Simulation summary

[rev-vdW-DF2] a single V adatom on θ-TaN(0001), with a full layer of NH in the places of the next N (remark: an idealized termination): shortest distance to an N atom at the transition state of the lowest-barrier hop = 1.95 Å, zTS − z_top(clean) for the lowest-barrier hop = 0.40 Å, net Bader charge at the saddle point of the lowest-energy hopping path = 0.92 e, abs(μ_spin) on the adatom (Hirshfeld, easiest-hop saddle) = 2.88 μB
[r2SCAN+rVV10] single Mg adatom on monolayer h-BN: shortest distance to an N atom at the transition state of the lowest-barrier hop = 3.81 Å, zTS − z_top(clean) for the lowest-barrier hop = 3.60 Å, net Bader charge at the saddle point of the lowest-energy hopping path = 0.06 e, abs(μ_spin) on the adatom (Hirshfeld, easiest-hop saddle) = 0.00 μB